First-principles data

Within r²SCAN+rVV10, Ba5Ge3O in P4/ncc, no. 130 is found to have a volume of 33 Å³/atom.
Cs12SiTe3F10 in Im-3m, no. 229 was studied in HSE06, where its volume equals 32 Å³/atom.
Within r2SCAN, Lu3YO6 in Ia-3, no. 206 is found to have a volume of 14 Å³/atom.
ZnAlPSe in R3m, no. 160 was studied in HSE06+D3, where its volume equals 21 Å³/atom.